DFT results

At the TASK level, Zn_Hf near the a-HfO2/a-InGa3Zn2O8 interface (0.1 Å from interface 1 in a-InGa3Zn2O8, coordinated by 6 O) (remark: one site in one model; a metastable level in HSE06; the glass itself may hold the carrier; includes a wider rearrangement of the stack; not converged with the cell's size; the same calculation in HSE06 missed its lab check) shows a (0/-1) charge transition level above the VBM of amorphous InGa3Zn2O8 of 0.72 eV.
According to TASK, interstitial In atom in the vicinity of the a-Al2O3/a-InGa3Zn2O8 interface (2.8 Å into the amorphous InGa3Zn2O8 from interface 1, bonded to 6 O at charge +3, bonded to 1 Ga + 3 O at charge +1) (remark: one site in one model; a metastable level in HSE06; the glass itself may hold the carrier; includes a wider rearrangement of the stack; not converged with the cell's size; the same calculation in HSE06 missed its lab check) has a (+3/+2) charge transition level above the VBM of amorphous InGa3Zn2O8 of 2.22 eV.